Computed values

With LDA, we obtain for rock-salt ScN (+1.5% biaxial strain in the (110) plane, other dimensions held) an electronic density of states near the Fermi level (within about 0.2 eV) of 0.031 states/eV per atom, a strain energy per atom of 8.321 meV/atom and a ⟨σ_∥⟩ (tension positive) of 8.053 GPa.